| Formula | Symmetry | Case | Method | Remark | Result |
|---|---|---|---|---|---|
| Ba2Y2O5 | C2/m | interstitial Br | r²SCAN | - | lattice volume expansion due to a single bromine interstitial 22.5 Å3; change in total cell magnetisation on addition of one bromine atom 1 μB |
| orthorhombic CaLu₂O₄ | Pnma | interstitial bromine atom (Brᵢ) | r²SCAN | with one O atom pushed out of its site | lattice volume expansion due to a single bromine interstitial 39.1 Å3 |
| tetragonal Y₄HfN₅ | I4/m | interstitial bromine atom (Brᵢ) | r²SCAN | with one N atom pushed out of its site | lattice volume expansion due to a single bromine interstitial 25.8 Å3 |
| orthorhombic BaNiO₂ | Cmcm | interstitial bromine atom (Brᵢ) | r²SCAN+U | - | lattice volume expansion due to a single bromine interstitial 51.3 Å3; change in total cell magnetisation on addition of one bromine atom 3 μB |